Computed values

AuRbC2N2 in R-3, #148
functional: PBE+D3
remark: doubtful: it includes the strain energy of another functional's geometry
formation enthalpy: -0.08 eV per atom

YAl2InN4 in P2/m
functional: LDA
hole effective mass (harmonic mean over directions): 0.543 mₑ

L12 Au3Pt in Pm-3m, #221
functional: CHGNet 0.3.0 (machine-learned potential)
volume: 17.4 Å³ per atom

SnCuAu2(110) in P4mm, #99, film thickness 10.1 Å
functional: PBE
electronic density of states near the Fermi level (within about 0.2 eV): 0.383 states/eV per atom

InGaO3 in R3c, (11-20) surface, 5.3 Å film
functional: PBEsol
ionisation energy: 6.79 eV

Al3P2As(100) in Imm2, #44, film thickness 5.9 Å
functional: PET-OMAD-S (machine-learned potential)
surface energy: 0.98 J m⁻²

W2Ti(0001) in P-3m1, #164, film thickness 11.0 Å
functional: PBEsol
electronic density of states near the Fermi level (within about 0.2 eV): 1.141 states/eV per atom

GaInSeTe, two-dimensional (2D) nanosheet
functional: revPBE+D3
remark: doubtful
conduction band minimum below the vacuum level: 4.22 eV

SnSi3(11-20) in R3m, #160, slab thickness 8.1 Å, H-passivated
functional: PBE
slab thickness between the outermost non-H nuclei: 6.376 angstrom
smallest separation between two non-hydrogen atoms: 2.359 angstrom

ScLuGe2O7 in C2, #5
functional: r²SCAN
remark: doubtful
hole effective mass (harmonic mean over directions): 2.470 mₑ

Al3Ir in P63/mmc, #194
functional: LDA
electronic density of states near the Fermi level (within about 0.2 eV): 0.233 states/eV per atom

L12 Fe3Ge(111), film thickness 8.3 Å
functional: revPBE
electronic density of states near the Fermi level (within about 0.2 eV): 0.636 states/eV per atom
spin polarisation near the Fermi level: -53.72 %
largest local magnetic moment (spin contribution): 2.334 μB

1T-hafnium disulphide in P-3m1, #164, two-dimensional (2D) nanosheet, 5-layer
functional: HSE06@PBE
ionisation energy: 6.78 eV

Al2In2P3As in Pmm2, #25, substitutional Ge on the Al site (next to 4 P), 1 in every 8 substituted
functional: r²SCAN
substitutional energy: 2.41 eV

HfMnO3 in R3c, #161, neutral Cu in an interstitial position, calculated in a cell of 40 atoms
functional: r²SCAN
net magnetic moment of the simulation cell (spin only): 1 μB
largest local magnetic moment (spin contribution): 3.941 μB

In in I4/mmm, (001) surface, 9.1 Å film
functional: r²SCAN
avg. NN distance rNN: 3.330 angstrom
slab thickness d between the centres of the outermost atoms: 6.909 angstrom